DFT results

α-Al2O3 [R-3c], vacancy of O, charge +1, spin 1/2, about C2 symmetry, nucleus: Al with 5 O at 1.84 to 1.95 Å, with the most spin, mean of 2 alike | DD-PBE0 on HSE06 geometries | aluminum-27 nuclear quadrupole coupling eQV_zz/h: 7.36 MHz | site spin magnetisation (Voronoi-cell integration): 0.219 electrons